PBE predicts that LaGdGe₂Sn₂ in Pmm2 ((2,2) superlattice) has a mean distance from Gd to its 12 nearest neighbours of 3.446 Å.